r2SCAN meta-GGA gives YNb3O6 (space group No. 71) a computed band gap Eg of 0.20 eV.

PBE+U predicts that LiCrVF6 (space group No. 149) has a ΔHf of -3.09 eV/atom.